| crystal | system | method | remark | result |
|---|---|---|---|---|
| bare silicon (001) wafer surface, 2×1 reconstructed | reaction SiH4(g) → SiH3* + H* (dissociative adsorption) at facing atoms of two dimer rows (bare Si and bare Si), surface cell area 2.36 nm² | r2SCAN+rVV10 | this method missed its lab check on barriers; a state with two lone dangling bonds may have a lower, spin-polarized form | activation barrier from the adsorbed state 0.03 eV; TS energy vs. separated reactants -0.40 eV; reverse activation energy 1.67 eV; overall activation energy, largest rise from any state to a later one 0.03 eV |
| amorphous SiO2 with 1.4 free OH per nm² | ligand transfer O* + Hhfac → O-H* + hfac*, which hands hfac to a top Si atom (originally bonded to 4 O), surface unit cell of 1.45 nm² | RPBE//r2SCAN+rVV10 | not checked against measurements; a higher saddle may lie on the way; one patch of a glass that a learned potential made; the barrier may be largely the molecule's release from another site; the site is in a strained three-membered ring; the surface is metastable, as it has a lower form | intrinsic activation energy (relative to the adsorbed reactant) 1.01 eV; E_TS relative to the separated reactants 1.12 eV; overall energy barrier (largest energy rise from any state to any later state) 1.12 eV |